1. α-cristobalite SiO2(101) with 4.9 single silanols per nm², band of the antisymmetric deformation of CH3 bonded to C (4 modes per cell) at the reacting site after the step O-H* + Hf(MeCp)2Me(OMe) → O-Hf(MeCp)2(OMe)* + CH4, 1.6 nm² cell: r²SCAN+rVV10 (remark: the product may have lower forms) share of the named motion in the band 63 %
2. clean, 2×1-reconstructed (001) face of silicon, band of the rock of SiH2 bonded to Si (mixed with the wag of SiH2 bonded to Si; one mode per cell) at the reacting site after the step Si2H6(g) → Si2H5* + H* (at the two atoms of one dimer (bare Si and bare Si)), cell area 2.4 nm²: r²SCAN+rVV10 (remark: the product may have lower forms) share of the named motion in the band 44 %